Computed values

TiW5 in Cmmm by DFT-r2SCAN -> nearest neighbours (W–W) 2.70 Å, nearest neighbours (Ti–W) 2.74 Å